NbNi2 in #139, (001) slab, 15.6 Å thin film | LDA (remark: doubtful: it includes the strain energy of another functional's geometry) | surface energy σ: 2.81 J/m²
orthorhombic KCNS, (010) slab, 6.6 Å thin film | r2SCAN | surface energy σ: 0.20 J/m²